DFT-PBEsol predicts that ordered GaP0.5As0.5 (Pmn2_1, no. 31) (uniaxial strain ε = +2.4% along [010]) has an energy difference ΔE with respect to the unstrained lattice of 4.384 meV per atom and a uniaxial stress (tension positive) of 2.805 GPa.